DFT results

Within r²SCAN, orthorhombic PdAu$_2$Zn$_6$ (space group #71) is found to have a volume per atom of 16 A^3/atom.

Within r²SCAN+rVV10, orthorhombic Tl$_5$PSe$_4$Br$_2$ (space group #38) is found to have a mean Bader atomic volume of thallium of 32.7 Å³, a mean Bader atomic volume of phosphorus of 15.0 Å³, a mean Bader atomic volume of selenium of 32.2 Å³ and a mean Bader atomic volume of bromine of 35.5 Å³.

trigonal KCdCrCl$_6$ (space group #163) was studied in r²SCAN+U+rVV10 shifted to the HSE06 gap, where its static refractive index n(0) equals 1.76, its electronic contribution to the dielectric constant equals 3.09, its optical constant n at 589 nm equals 1.79, its long-wavelength birefringence equals 0.030, its optical birefringence at 589 nm equals 0.034 and its Abbe number V$_d$ equals 29.

Within r²SCAN+rVV10, triclinic C$_9$H$_{12}$O$_8$Zn (space group #2) is found to have a mean Bader atomic volume of zinc of 9.9 Å³, a mean Bader atomic volume of hydrogen of 4.1 Å³, a mean Bader atomic volume of carbon of 8.6 Å³ and a mean Bader atomic volume of oxygen of 16.3 Å³.